Hf4Sn2SiGeO16 (space group P-4m2, #115) was studied in MACE-MPA-0 (machine-learned potential) (remark: doubtful: the cell and its end members may not have kept one structure), where its energy of mixing ΔE_mix (reference states: Hf2SnSiO8 and Hf2SnGeO8, both in space group I-4m2) equals 1.194 meV/atom.